First-principles data

Formula & Symmetry & Method & Result \\
\hline
BaPd2Au & R-3m & r2SCAN & formation energy from the elements -0.57 eV/atom \\
In$_{5}$La$_{3}$ & No. 63 & HSE06 & K$_{0}$ 54 GPa \\